Ca2Eu(BO3)2 (space group C2/c), (11-1) surface
functional: r2SCAN meta-GGA
surface energy: 0.8 J/m²

GaRhMg₂ (space group Fm3̄m)
functional: r2SCAN+rVV10
theoretical band gap: 0.0 eV